Calculated properties

According to DFT (PBE), Cd3Se2S (Imm2) has a formation energy of -0.62 eV per atom.

At the DFT (LDA) level, Ag2CaGeO4 (I-42m) shows a formation energy of -1.60 eV per atom.

At the SevenNet-l3i5 (machine-learned potential) level, LaMg2PO2 (I4/mmm) shows a formation energy of -2.07 eV per atom.

According to WC, ZnSiPAs (R3m) (remark: doubtful: it includes the strain energy of another functional's geometry) has a formation energy of -0.08 eV per atom.